DFT results

DFT (PBEsol) predicts that ZnSiO3 in R32 (-0.5% biaxial strain in the (0001) plane) has an energy relative to the unstrained cell of 0.842 meV/atom and a mean in-plane stress, positive in tension of -2.646 GPa. MACE-MPA-0 (machine-learned potential) predicts that Mo3RuCN in Imm2 (+0.5% uniaxial strain along [100]) has an energy relative to the unstrained cell of 0.266 meV/atom and a uniaxial stress, positive in tension of 1.441 GPa. PET-MAD-S 1.6 (machine-learned potential) predicts that KNi2Sb2P2 in Immm (+3% shear strain between [010] and [001]) has an energy relative to the unstrained cell of 0.989 meV/atom and a shear stress of 0.480 GPa. DFT (r2SCAN) predicts that CdHg3STe3 in Amm2 (-1% biaxial strain in the (001) plane) has an energy relative to the unstrained cell of 0.857 meV/atom and a mean in-plane stress, positive in tension of -0.392 GPa. optPBE-vdW gives Sb8S9 in R-3m (-1.6% uniaxial strain along [1-100]) an energy relative to the unstrained cell of 1.351 meV/atom and a uniaxial stress, positive in tension of -1.011 GPa. PET-OMat-S+D3(BJ) (machine-learned potential) gives CO2 phase I (+3% uniaxial strain along [110], other dimensions held) an energy relative to the unstrained cell of 0.433 meV/atom and a uniaxial stress, positive in tension of 0.315 GPa. MACE-MPA-0 (machine-learned potential) gives BaGa2B2O7 in Cmcm (-4.5% biaxial strain in the (001) plane, other dimensions held) an energy relative to the unstrained cell of 40.49 meV/atom and a mean in-plane stress, positive in tension of -12.37 GPa. CHGNet 0.3.0 (machine-learned potential) predicts that IrCr2SbO8 in Cmmm (+1.5% uniaxial strain along [001], other dimensions held) has an energy relative to the unstrained cell of 2.500 meV/atom and a uniaxial stress, positive in tension of 4.851 GPa. DFT (PBEsol) predicts that Mg3SnSe2Te2 in R3m (-2.4% biaxial strain in the (11-20) plane) has an energy relative to the unstrained cell of 9.455 meV/atom and a mean in-plane stress, positive in tension of -2.639 GPa. PET-OMat-S (machine-learned potential) predicts that Pt2Al3 in P-3m1 (+2.4% uniaxial strain along [0001], other dimensions held) has an energy relative to the unstrained cell of 7.353 meV/atom and a uniaxial stress, positive in tension of 5.825 GPa. DFT (PBEsol) predicts that 87R-SiC in R3m (-2.4% biaxial strain in the (11-20) plane) has an energy relative to the unstrained cell of 20.83 meV/atom and a mean in-plane stress, positive in tension of -13.77 GPa. CHGNet 0.3.0 (machine-learned potential) predicts that K4HgP2 in R-3m (+1% biaxial strain in the (11-20) plane) has an energy relative to the unstrained cell of 0.500 meV/atom and a mean in-plane stress, positive in tension of 0.217 GPa. DFT (PBEsol) predicts that WSe3O12 in C2 (+2% uniaxial strain along [001], other dimensions held) has an energy relative to the unstrained cell of 2.639 meV/atom and a uniaxial stress, positive in tension of 4.869 GPa. PET-OMat-S (machine-learned potential) gives Ti6Al3C2N in P6322 (-0.75% biaxial strain in the (0001) plane) an energy relative to the unstrained cell of 1.562 meV/atom and a mean in-plane stress, positive in tension of -2.477 GPa. PET-OMAD-S (machine-learned potential) gives B20 CrSi (-1.5% biaxial strain in the (111) plane) an energy relative to the unstrained cell of 6.978 meV/atom and a mean in-plane stress, positive in tension of -6.535 GPa. PET-MAD-S 1.6 (machine-learned potential) gives W3MoO12 in Pmmm (+1.6% biaxial strain in the (010) plane, other dimensions held) an energy relative to the unstrained cell of 10.61 meV/atom and a mean in-plane stress, positive in tension of 7.548 GPa. PET-MAD-S 1.6+D3(BJ) (machine-learned potential) predicts that Cs2PbHgCl6 in Fm-3m (-3.6% uniaxial strain along [111]) has an energy relative to the unstrained cell of 3.222 meV/atom and a uniaxial stress, positive in tension of -0.844 GPa. PET-OMAD-S (machine-learned potential) predicts that Sc2TaCo in Imm2 (+1% biaxial strain in the (010) plane) has an energy relative to the unstrained cell of 2.299 meV/atom and a mean in-plane stress, positive in tension of 2.077 GPa. MACE-MPA-0 (machine-learned potential) predicts that Cr3C2 in Cmcm (+1.2% uniaxial strain along [010]) has an energy relative to the unstrained cell of 1.111 meV/atom and a uniaxial stress, positive in tension of 3.409 GPa. DFT (r2SCAN) gives Cs2PbTe2 in Ibam (+2.4% biaxial strain in the (001) plane, other dimensions held) an energy relative to the unstrained cell of 5.165 meV/atom and a mean in-plane stress, positive in tension of 0.657 GPa. DFT (r2SCAN) predicts that In2F3 in C2/m (-0.75% biaxial strain in the (001) plane) has an energy relative to the unstrained cell of 0.727 meV/atom and a mean in-plane stress, positive in tension of -0.543 GPa. DFT (r2SCAN) predicts that Y4N2STe2 in C2/m (-1.6% uniaxial strain along [001]) has an energy relative to the unstrained cell of 0.951 meV/atom and a uniaxial stress, positive in tension of -0.706 GPa. SOGGA gives Mg3Pd4Ga2 in P-3m1 (-2.4% biaxial strain in the (0001) plane) (remark: doubtful) an energy relative to the unstrained cell of 14.94 meV/atom. EAM (force field) gives PtNiCu2Al6 in P3m1 (-0.5% biaxial strain in the (0001) plane) an energy relative to the unstrained cell of 0.364 meV/atom and a mean in-plane stress, positive in tension of -0.718 GPa. DFT (PBEsol) gives β-MoB in Cmcm (+1.6% uniaxial strain along [010], other dimensions held) an energy relative to the unstrained cell of 4.000 meV/atom and a uniaxial stress, positive in tension of 8.091 GPa. MEAM (force field) predicts that CoNi2 in C2/m (-1% uniaxial strain along [010]) has an energy relative to the unstrained cell of 0.571 meV/atom and a uniaxial stress, positive in tension of -1.652 GPa. SevenNet-0 (machine-learned potential) predicts that VW4Ge3 in I4/mcm (-0.75% biaxial strain in the (001) plane) has an energy relative to the unstrained cell of 1.580 meV/atom and a mean in-plane stress, positive in tension of -2.197 GPa. PET-OMat-S+D3(BJ) (machine-learned potential) predicts that Mo3S4Se2 in Cm (+3% biaxial strain in the (001) plane) has an energy relative to the unstrained cell of 9.705 meV/atom and a mean in-plane stress, positive in tension of 2.689 GPa. MACE-MPA-0 (machine-learned potential) predicts that tetragonal rutile VO2 (+1.5% shear strain between [110] and [001]) has an energy relative to the unstrained cell of 0.621 meV/atom and a shear stress of 1.278 GPa. PET-MAD-S 1.6 (machine-learned potential) gives WMo2Ni2 in I4mm (-0.8% uniaxial strain along [001]) an energy relative to the unstrained cell of 0.978 meV/atom and a uniaxial stress, positive in tension of -2.881 GPa. SevenNet-0 (machine-learned potential) predicts that VWZn in P3m1 (+2% biaxial strain in the (11-20) plane, other dimensions held) has an energy relative to the unstrained cell of 17.07 meV/atom and a mean in-plane stress, positive in tension of 8.956 GPa. PET-OMat-S (machine-learned potential) predicts that D019 MoCo3 (-0.5% biaxial strain in the (0001) plane) has an energy relative to the unstrained cell of 0.850 meV/atom and a mean in-plane stress, positive in tension of -2.447 GPa.